compound; space group; functional; result
MgHgSeS; R3m; the study of doping limits (r²SCAN+rVV10, against HSE06's band edges); "n-type doping limit below the conduction-band bottom -0.19 eV; p-type doping limit above the valence-band top -0.37 eV"
HgIn4As4Se; R3m; the study of doping limits (r²SCAN+rVV10, against HSE06's band edges); "n-type doping limit below the conduction-band bottom -0.64 eV; p-type doping limit above the valence-band top 0.71 eV; lower doping limit -0.64 eV"